Simulation summary

compound, system, theory, remark, result
monoclinic (P21/c) HfO2 where Al and Ce occupy 12.5% and 6.25% of the cation sites and compensating vacancies occupy 3.12% of the O sites, "zero external stress, random alloy modelled by one Hf26Al4Ce2O62 SQS", r2SCAN+rVV10, -, effective CN of Al 5.1; mean interatomic distance from Al to its bonded neighbors 1.892 Å; effective CN of Hf 6.5; mean interatomic distance from Hf to its bonded neighbors 2.113 Å; effective CN of Ce 6.3; mean interatomic distance from Ce to its bonded neighbors 2.267 Å
wurtzite Al0.75Sc0.25N with Be on 2.08% of the cation sites and O on 2.08% of the anion sites, "stress-free, one quasi-random Al35Sc12BeN47O cell", r2SCAN+rVV10, -, effective CN of Al 4.0; mean interatomic distance from Al to its bonded neighbors 1.899 Å; effective CN of Sc 4.0; mean interatomic distance from Sc to its bonded neighbors 2.071 Å; effective CN of Be 3.0; mean interatomic distance from Be to its bonded neighbors 1.703 Å
"Sc-doped layered hexagonal AlN (33.3% of cation sites, layers held flat)", "epitaxially strained to the (0001) plane of the wurtzite phase at -2% biaxial strain, single Al32Sc16N48 SQS", r2SCAN+rVV10, -, effective CN of Al 3.2; mean interatomic distance from Al to its bonded neighbors 1.806 Å; effective CN of Sc 4.1; mean interatomic distance from Sc to its bonded neighbors 2.006 Å; effective CN of N 3.2; mean interatomic distance from N to its bonded neighbors 1.853 Å
"Cr-doped layered hexagonal AlN (16.7% of cation sites, layers held flat)", "zero external stress, random alloy modelled by one Al40Cr8N48 SQS", r2SCAN+rVV10, an electronic state is unsure, effective CN of Al 4.7; mean interatomic distance from Al to its bonded neighbors 1.950 Å; effective CN of Cr 4.9; mean interatomic distance from Cr to its bonded neighbors 2.011 Å; effective CN of N 4.8; mean interatomic distance from N to its bonded neighbors 1.959 Å